At the RPBE//rev-vdW-DF2 level, the reaction CH3CCH* → CH3CC* + H* on Ru/Si-terminated CsCl-type RuSi(110) (remark: not checked against measurements) shows a reaction energy with each species adsorbed separately of 0.33 eV.